When Fe6 cluster adsorbed on monolayer MoTe2 (most stable configuration found, no reaction with the surface) is calculated with rev-vdW-DF2 (remark: the same calculation in r2SCAN+rVV10 missed its lab check; a larger cell may hold a lower, longer shape; rests on an intact structure that is metastable against reacting with the surface), the reaction energy for dissociation into adsorbed fragments of 4 and 2 atoms is 1.83 eV and the reaction energy for dissociation into adsorbed fragments of 3 and 3 atoms is 0.86 eV.